Computed values

According to r2SCAN+U, AlBa2F11V2 [P32, trigonal] has a theoretical direct band gap of 2.91 eV.